r²SCAN+rVV10 gives the band of the O-H stretch of weakly hydrogen-bonded OH bonded to Si (one mode per cell) at the reacting site before the step O-H* + Hf(MeCp)2Me(OMe) → O-Hf(MeCp)2(OMe)* + CH4 on α-cristobalite SiO2(101) with 4.9 single silanols per nm² (1.6 nm² cell) an average length of the bonds undergoing the stretching vibration of 0.968 Å, a longitudinal interatomic force constant (Cartesian IFC) of the bond of 47.1 eV/Å² and a hydrogen-bonded H···O separation of 2.30 Å.
ωB97M-V/C-PCM//B3LYP-D4 predicts that the aqueous cleavage of the Hf-O bond of Hf(OH)3-OAl(OH)2(H2O) (a cluster model of doped or mixed HfO2) by H2O2 (keeping its O-O bond) (3 further explicit waters, etchant at 1 mol/L, a path on which the metal first binds the new group) (remark: this method missed its lab check; the change with temperature is unreliable; the metal has fewer neighbors than in many solids, so may react far more easily than its film; the metal may hold too few waters; ωB97M-V's barriers on metals are below measured ones; forms with a further bridge, which can be much lower, were left out) has a log₁₀(k<sub>TST</sub>/s⁻¹) per bond (80 °C, [etchant] = 1 M) of 3.0.
DFT-r2SCAN predicts that an O atom (bonded to 2 In and 1 Ga; 3.66 Å from the defect) at an O vacancy holding two H (charge +2; as one H on metal and a hydroxyl; the missing O was bonded to 2 In and 1 Zn; nearest metals In at 2.1 Å, Zn at 2.1 Å, In at 2.2 Å, Ga at 2.9 Å and Zn at 3.4 Å) in amorphous InGaZnO4 (cooled at 3 K/ps) (remark: not checked against measurements; a learned potential made the glass; without the cell's charged background, about 0.2 eV higher per unit of positive charge; with the core hole its sign may differ) has an O 1s BE shift (initial state only) vs. mean O BE of the defect-free film of 0.03 eV and an O 1s binding energy shift in the initial-state approximation, relative to the same atom without the defect of 0.21 eV.
PBE0-D3(BJ) gives the gas-phase reaction ZnHEt → ZnEt + H a Zn-H bond distance to the departing ligand in the reactant complex of 1.529 Å, a sum of Wiberg-Mayer bond orders to the leaving ligand of 0.54, a relaxed force constant of the cleaved bond, before cleavage of 216 N/m, a Q<sub>Bader</sub>(L), L = leaving ligand, reactant geometry of -0.37 e and an electronic dissociation energy to unrelaxed fragments of 329 kJ mol⁻¹.
DFT-HSE06 predicts that Ag on Si's site in diamond cubic Si in Fd-3m (charge -2, spin 1/2, about C1 symmetry, nucleus: Si with 3 Si at 2.32 to 2.36 Å and 1 Ag at 2.44 Å, with the most spin) has a N↑ − N↓ in the atom's Voronoi cell of 0.261 electrons, a PAW-sphere s spin population of the atom of 0.024 electrons and an atomic p spin population ρ<sub>p</sub> (PAW sphere) of 0.096 electrons.
binary-encounter-Bethe (BEB) theory on Hartree-Fock orbitals with an ωB97M-V threshold gives gaseous Mo(iPrCp)H (name: hydrido(isopropylcyclopentadienyl)molybdenum) (remark: not checked against measurements; Hartree-Fock's electronic state may differ from DFT's; a ground state's spin is unsure) an electron collisional ionisation rate coefficient in a Maxwellian plasma with kT_e = 2 eV of 1.3e-15 m³/s, an electron collisional ionisation rate coefficient in a Maxwellian plasma with kT_e = 3 eV of 7.7e-15 m³/s, an electron collisional ionisation rate coefficient in a Maxwellian plasma with kT_e = 5 eV of 4e-14 m³/s and an electron collisional ionisation rate coefficient in a Maxwellian plasma with kT_e = 10 eV of 1.8e-13 m³/s.
CCSD(T)//ωB97X-D3(BJ) predicts that the gas-phase ion-pair formation e⁻ + WClBr → WBr⁺ + Cl⁻ + e⁻ (remark: not checked against measurements; a ground state's spin is unsure) has a thermodynamic threshold (T = 0 K) of 8.74 eV.
DD-r²SCAN predicts that interstitial Si in 4H-SiC (lowest formation energy configuration for each q) (remark: not checked against measurements) has a relaxation volume in charge state 0 of 15.1 Å³, a dE_f/dε for biaxial strain in the (001) plane, tension positive, q = 0 of -250 meV/%, a dE_f/dε for uniaxial stress ∥ [100] (ε > 0 in tension, q = 0, min. over orientations) of -141 meV/% and a maximum ∂E<sub>form</sub>/∂ε over orientations, uniaxial tension along [100] with lateral relaxation, charge state 0 of -17 meV/%.
RPBE+D4 predicts that diffusion of the Co vacancy along the coincidence interface of B20 CoSi(001) with two sheets of graphene (4:15 interface supercell, layers twisted by 15°, graphene lattice strained 0.8% and -3%) (remark: the same calculation in r2SCAN missed its lab check; an idealized interface; not relaxed in its magnetic state; its dispersion energy is unsure; the interface was relaxed in a higher electronic state) has a ΔE<sub>m</sub> ([100]) of 2.47 eV and a ΔE<sub>m</sub> ([010]) of 2.47 eV.
B3LYP-D4/C-PCM with no outer waters gives aqueous [Pb(NH3)4(H2O)]²⁺ (roughly square pyramidal, singlet) a shortest bond length from Pb to ammonia of 2.477 Å, a longest bond length from Pb to ammonia of 2.674 Å and a lead–water bond length of 2.886 Å.
optB88-vdW//rev-vdW-DF2 predicts that CH<sub>3</sub>O on Mo(321) (remark: the same calculation in rev-vdW-DF2 missed its lab check) has an E<sub>form</sub> (ref. CH<sub>4</sub>(g), H<sub>2</sub>O(g), H<sub>2</sub>(g)) of -0.92 eV.
r²SCAN ΔSCF on r²SCAN+rVV10 geometries gives an F atom (bonded to W; F-W 1.95 Å; one of 2 alike) of intact adsorbed WF6 on clean C54 TiSi<sub>2</sub>(001) surface (coverage = 0.64/nm2) (remark: its lab check passed, but had no case like this; the thin slab distorts; the surface is metastable, as it has a lower form; at best metastable, as a reacted form is lower) a BE(F 1s) relative to the Fermi edge with single-line experimental calibration of 683.41 eV.
a collision-limit estimate on ωB97M(2)//PBE0-D3(BJ) predicts that the gas-phase reaction GeMe3(iPr) → GeMe3 + iPr (remark: not checked against measurements) has a log₁₀ of the upper-bound high-pressure-limit rate coefficient in s⁻¹ at 200 °C of -15.1, a log₁₀ of the upper-bound high-pressure-limit rate coefficient in s⁻¹ at 300 °C of -9.0 and a log₁₀ of the upper-bound high-pressure-limit rate coefficient in s⁻¹ at 400 °C of -4.7.
HSE06+rVV10 on r²SCAN+rVV10 geometries gives one Cr atom on free-standing monolayer 1T-SnS2 with one S vacancy in the upper face (where it lands from above, in a periodic sheet of 47 atoms) a highest occupied level relative to vacuum on the atom side of -5.85 eV and an ε<sub>LUMO</sub> relative to E<sub>vac</sub> on the atom's side of -5.12 eV.
PW6B95-D3(BJ)//ωB97X-D3(BJ) predicts that the gas-phase formation of Sc(HCOO)Br<sub>2</sub> and HBr from ScBr<sub>3</sub> and HCOOH by protonolysis (remark: the same calculation in ωB97M-V missed its lab check on activation energies; the saddle lies below the separated products) has an enthalpic barrier at 298 K from infinitely separated reactants along the singlet reaction path of -58.6 kJ mol⁻¹.
B2GP-PLYP-D3(BJ)//ωB97X-D3(BJ) predicts that the gas-phase ion-pair formation e⁻ + SiMe3(OMe) → SiMe3⁺ + OCH3⁻ + e⁻ (remark: not checked against measurements) has a thermodynamic threshold (T = 0 K) of 9.69 eV.
DFT-PBEsol gives the Cu atom at the [1-100]-axis symmetric tilt grain boundary on the (11-23) plane of hcp Ru (0.83 nm² per solute atom) (remark: the same calculation in r2SCAN missed its lab check) a segregation energy at the preferred site with respect to the substitutional position in bulk Ru (negative = exothermic) of -0.67 eV.
PBE0-D3(BJ)//ωB97X-D3(BJ) gives the gas-phase ion-pair formation e⁻ + CH2ClI → CH2Cl⁺ + I⁻ + e⁻ (remark: not checked against measurements) a thermodynamic threshold (T = 0 K) of 7.95 eV.
CCSD(T)//ωB97X-D3(BJ) predicts that the gas-phase dissociative electron attachment e⁻ + BEtCl2 → BEtCl⁻ + Cl (remark: not checked against measurements) has a thermodynamic threshold (T = 0 K) of 4.42 eV.
ωB97M-V//r²SCAN+rVV10 predicts that the reaction Al(CH3CN)* + CH3CN(g) → Al(CH3CN)2* at a top Al atom (originally bonded to 3 O and 3 F) on fluorine-passivated α-Al<sub>2</sub>O<sub>3</sub>(0001) with 15.3 fluorine atoms per nm² (A = 1.37 nm² per surface cell) (remark: not checked against measurements; a state may be metastable) has a reaction energy of the ligand's uptake of -1.24 eV.
ωB97M-V//ωB97X-D3(BJ) gives gaseous IrH3 (name: iridium trihydride) (remark: not checked against measurements; includes a large, rough spin-orbit shift) a vertical IP of 8.89 eV.
optB88-vdW//rev-vdW-DF2 predicts that the reaction HCl* → Cl* + H* on Co/Si-terminated CoSi2(110) (remark: the same calculation in rev-vdW-DF2 missed its lab check) has an intrinsic activation energy of the surface step, from the adsorbed reactant of 0.10 eV and a transition-state energy referenced to the vapour-phase reactant of -0.21 eV.
a mean-field microkinetic model on optB88-vdW//rev-vdW-DF2 (worse than guessing on published processes) predicts that thermal ALD of NiAl on Al/Ni-terminated NiAl(110) from NiCl2, then Al(C2H5)3 (doses: 10 Pa for 2 s then 100 Pa for 10 s, with 5 s purges) (remark: this model missed its lab check; growth from the precursor alone may be false; self-limited growth, off the film's composition, with solid C favoured) has a net GPC (Al, 100 °C) of 0.00 atoms/nm², a net GPC (Ni, 100 °C) of 6.2 atoms/nm², a net GPC (Al, 200 °C) of 0.14 atoms/nm², a net GPC (Ni, 200 °C) of 6.3 atoms/nm², a net GPC (Al, 300 °C) of 0.74 atoms/nm² and a net GPC (Ni, 300 °C) of 5.2 atoms/nm².
r²SCAN+rVV10 gives polar orthorhombic Hf<sub>0.5</sub>Zr<sub>0.5</sub>O<sub>2</sub> (space group 29) with cation-site La at 6.25% and compensating O vacancies on 1.56% of the O sublattice (biaxially strained (-3%) (001) film, single Hf<sub>15</sub>Zr<sub>15</sub>La<sub>2</sub>O<sub>63</sub> SQS, coherent polarization reversal, O-crossing path through Pbcm (cation planes traversed)) a mean anion–cation relative displacement of 0.667 Å and an anion effective charge Z<sub>eff</sub> averaged over its displacement of -1.95 e.